Calculated properties

Q: What does Boltzmann equation in the hybrid HSE06 give for monoclinic CsCuPTeSe₂ [P2₁/c]?
A: The wave-like tunneling fraction of κ_L at 300 K from the Boltzmann transport equation with HSE06 is 33.00 %, the κ_L anisotropy (max/min) at 300 K from the HSE06 phonon BTE is 3.19, the lattice thermal conductivity along the least conductive direction at 300 K (BTE, HSE06) is 0.17 W/(m·K), the mode-averaged relative phonon linewidth ⟨Γ/ω⟩ (HSE06 + BTE, 300 K) is 4.50 % and the directionally averaged HSE06 κ_L at 300 K is 0.31 W/(m·K).